We ran r2SCAN on HSE06 geometries on a Mg dopant on a Si site next to a Sc dopant on a Si site in 4H-SiC (4H polytype, charge +1, spin 2, on the hexagonal site of Si and the quasi-cubic site of Si, about Cs symmetry, nucleus: C with 3 Si at 1.86 to 1.88 Å and 1 Sc at 2.16 Å, with the most spin) (remark: the ground state is unsure; in a test radical the isotropic part was over 25% off the all-electron value) and found that its A_iso(¹³C) is 24.5 MHz and its anisotropic ¹³C HFC A_aniso (A∥ = A_iso + 2A_aniso) is 13.6 MHz.
When As on C's site next to Mg on C's site in C (space group Fd-3m) (charge 0, spin 1/2, about C3v symmetry, nucleus: C with 4 C at 1.53 to 1.54 Å, 6.1 Å from the atom with the most spin, mean of 3 alike) is calculated with HSE06 hybrid DFT, the A_iso(¹³C) is 6.84 MHz, the anisotropic ¹³C HFC A_aniso (A∥ = A_iso + 2A_aniso) is 0.75 MHz, the local spin population from Voronoi analysis is 0.005 electrons, the local s-channel spin population (PAW-sphere projection) is 0.001 electrons and the p contribution to the site's PAW-sphere spin magnetisation is 0.003 electrons.